When dehydrated dioptase (CuSiO3) is calculated with r2SCAN+U+rVV10, the mass density is 2.99 g/cc and the E_compound − E_competing phases is 62 meV/atom.
When MgAlSiN3 (Cc, No. 9) is calculated with r2SCAN meta-GGA, the mass density is 3.20 g/cc, the E_compound − E_competing phases is 55 meV/atom and the cohesion energy is 5.46 eV atom⁻¹.
We ran r2SCAN+rVV10 on Y4GeTe3 (Cmmm, No. 65) and found that its mass density is 5.97 g/cc, its E_compound − E_competing phases is 4 meV/atom, its cohesion energy is 5.16 eV atom⁻¹ and its electronic density of states at the Fermi level N(E_F) is 0.37 per eV per atom.
As measured, TaS2 (P-3m1) has a density of 7.16 g/cm³ (1s, x-ray). As measured, TaS2 (phase not stated) has a cohesive energy of 5.87 eV per atom. When 1T-TaS2 is calculated with r2SCAN meta-GGA, the mass density is 6.64 g/cc, the E_compound − E_competing phases is 23 meV/atom, the cohesion energy is 5.80 eV atom⁻¹ and the electronic density of states at the Fermi level N(E_F) is 0.51 per eV per atom.
We ran r2SCAN meta-GGA on Er2NiCu (Amm2, No. 38) and found that its mass density is 9.63 g/cc, its E_compound − E_competing phases is 2 meV/atom and its electronic density of states at the Fermi level N(E_F) is 0.54 per eV per atom.
Experiment gives MgO (Fm-3m) a density of 3.58 g/cm³ (Irtran 5) and a cohesive energy of 1000 kJ/mol (enthalpy of atomization). We ran r2SCAN meta-GGA on MgO (Pm-3m) and found that its mass density is 3.71 g/cc, its E_compound − E_competing phases is 810 meV/atom and its cohesion energy is 4.44 eV atom⁻¹.
When Cu2InGaO4 (P-3m1, No. 164) is calculated with r2SCAN meta-GGA, the mass density is 6.34 g/cc, the E_compound − E_competing phases is 64 meV/atom and the cohesion energy is 4.39 eV atom⁻¹.
Measurements on U3Si5 (hexagonal, P6/mmm) find a density of 9.25 g/cm³. When U3Si5 (P-62m, No. 189) (without spin polarization) is calculated with r2SCAN meta-GGA, the mass density is 9.90 g/cc, the cohesion energy is 5.18 eV atom⁻¹ and the electronic density of states at the Fermi level N(E_F) is 1.822 per eV per atom.
When MgGa2SnAs4 (I-42m, No. 121) is calculated with r2SCAN meta-GGA, the mass density is 4.81 g/cc, the E_compound − E_competing phases is 23 meV/atom and the cohesion energy is 3.18 eV atom⁻¹.
We ran r2SCAN meta-GGA on Ta2WSn (P42/mmc) and found that its mass density is 15.51 g/cc, its E_compound − E_competing phases is 86 meV/atom, its cohesion energy is 6.79 eV atom⁻¹ and its electronic density of states at the Fermi level N(E_F) is 0.30 per eV per atom.
When ScZr3N2 (P63/mmc, No. 194) is calculated with r2SCAN meta-GGA, the mass density is 5.93 g/cc, the E_compound − E_competing phases is 125 meV/atom and the cohesion energy is 6.41 eV atom⁻¹.
When Zr3PbC (Cmcm, No. 63) is calculated with r2SCAN meta-GGA, the mass density is 8.39 g/cc, the E_compound − E_competing phases is -37 meV/atom, the cohesion energy is 6.18 eV atom⁻¹ and the electronic density of states at the Fermi level N(E_F) is 0.45 per eV per atom.